Simulation summary

MVS predicts that a MgRh₂Si(110) slab (space group Fm-3m) (10.5 Å thick layer) has an E_vac − E_F of 4.29 eV.

rev-vdW-DF2 predicts that Si incorporated on the Al sublattice in TiRhCuAl (space group F-43m) (1-in-8 replacement) has a density of states within about 0.4 eV of the Fermi energy of 0.670 states/eV per atom.